Calculated properties

| Compound | Space group | System | Functional | Remark | Result | lab value |
|---|---|---|---|---|---|---|
| tetragonal BaHfN2 | I-42d, tetragonal | - | DFT (LDA) | - | mean electronic relative permittivity 6.463; long-wavelength refractive index (mean over directions) 2.542; birefringence (extraordinary less ordinary index) -0.112 | - |
| monoclinic Rb2NaInI2Cl2 | P2/m, monoclinic | - | DFT-PBEsol | - | mean electronic relative permittivity 3.295; long-wavelength refractive index (mean over directions) 1.815 | - |
| monoclinic CsAsF4 (cesium tetrafluoroarsenate(III)) | C2, monoclinic | - | DFT-PBEsol | - | mean electronic relative permittivity 2.215; long-wavelength refractive index (mean over directions) 1.488 | - |
| orthorhombic BiAsOS2 | Ima2, orthorhombic | - | DFT-PBEsol | doubtful | mean electronic relative permittivity 18.93; long-wavelength refractive index (mean over directions) 4.350 | - |
| Cs3KRb2Au3F3 | Cm | - | DFT-PBEsol | doubtful | mean electronic relative permittivity 4.373; long-wavelength refractive index (mean over directions) 2.091 | - |
| monoclinic SrAgO2 | C2/m, monoclinic | - | DFT (r2SCAN) | doubtful | mean electronic relative permittivity 9.106; long-wavelength refractive index (mean over directions) 3.018 | - |
| trigonal RaCaPd2O6 | P3m1, trigonal | - | DFT (LDA) | - | mean electronic relative permittivity 5.557; long-wavelength refractive index (mean over directions) 2.357 | - |
| tetragonal Sn2Pb4SiO8 | I-4m2, tetragonal | - | DFT (r2SCAN) | - | mean electronic relative permittivity 4.852; long-wavelength refractive index (mean over directions) 2.203; birefringence (extraordinary less ordinary index) -0.034 | - |
| monoclinic BaGaNbO5 | C2/c, monoclinic | - | r²SCAN+D3(BJ) | - | mean electronic relative permittivity 4.308; long-wavelength refractive index (mean over directions) 2.075 | - |
| tetragonal PoAlGaTe4 | I-4, tetragonal | - | BLYP | - | mean electronic relative permittivity 11.44; long-wavelength refractive index (mean over directions) 3.383 | - |
| tetragonal AuAlSe2 | P4_2/m, tetragonal | - | HLE16 | - | mean electronic relative permittivity 3.935; long-wavelength refractive index (mean over directions) 1.984; birefringence (extraordinary less ordinary index) 0.067 | - |
| CsK2OCl | P4/mbm | on the lattice of RbK2OCl | DFT (r2SCAN) | doubtful | mean electronic relative permittivity 2.766; long-wavelength refractive index (mean over directions) 1.663 | - |
| tetragonal In2SSe2 | I4_1md, tetragonal | - | DFT-PBEsol | - | mean electronic relative permittivity 5.468; long-wavelength refractive index (mean over directions) 2.338 | - |
| cubic FrPbF3 | Pm-3m, cubic | - | DFT (r2SCAN) | - | mean electronic relative permittivity 2.944; long-wavelength refractive index (mean over directions) 1.716; birefringence (extraordinary less ordinary index) 0.000 | - |
| trigonal SrAl2C2 | P-3m1, trigonal | - | DFT-PBEsol | doubtful | mean electronic relative permittivity 10.35; long-wavelength refractive index (mean over directions) 3.217 | - |
| orthorhombic CaTiO3 (calcium titanium oxide) | Imma, orthorhombic | - | r²SCAN+D3(BJ) | - | mean electronic relative permittivity 5.619; long-wavelength refractive index (mean over directions) 2.370 | CaTiO3 (Pnma): electronic permittivity = 6 (square of refractive index); CaTiO3 (perovskite, optically isometric): refractive index = 2.38 (at 589 nm, stabilised by a few per cent calcium aluminate in solid solution) |
| orthorhombic ordered K0.5Na0.5AuTe | Amm2, orthorhombic | - | r²SCAN+D3(BJ) | - | mean electronic relative permittivity 5.813; long-wavelength refractive index (mean over directions) 2.411 | - |
| cubic TiGeO4 | F-43m, cubic | - | DFT (r2SCAN) | - | mean electronic relative permittivity 2.517; long-wavelength refractive index (mean over directions) 1.586; birefringence (extraordinary less ordinary index) 0.000 | - |
| tetragonal ordered Ba0.75Sr0.25ClBr | I4mm, tetragonal | - | DFT-PBEsol | - | mean electronic relative permittivity 3.243; long-wavelength refractive index (mean over directions) 1.801; birefringence (extraordinary less ordinary index) -0.009 | - |
| hexagonal LuSeF | P-6m2, hexagonal | - | DFT (r2SCAN) | - | mean electronic relative permittivity 6.024; long-wavelength refractive index (mean over directions) 2.454; birefringence (extraordinary less ordinary index) 0.046 | - |
| monoclinic SrPdO3 | C2/m, monoclinic | - | SOGGA11 | - | mean electronic relative permittivity 5.301; long-wavelength refractive index (mean over directions) 2.302 | - |
| SrH4O2Cl2 | C2/m | - | DFT (LDA) | - | mean electronic relative permittivity 2.575; long-wavelength refractive index (mean over directions) 1.605 | SrH4O2Cl2 (C2/c): refractive index = 1.594 (at 589 nm) |
| monoclinic Zn2Sb2O7 | C2/m, monoclinic | - | DFT-PBEsol | - | mean electronic relative permittivity 4.045; long-wavelength refractive index (mean over directions) 2.011 | - |
| vacancy-ordered double perovskite cesium tin(IV) bromide | - | - | DFT (LDA) | doubtful | mean electronic relative permittivity 3.499; long-wavelength refractive index (mean over directions) 1.871 | - |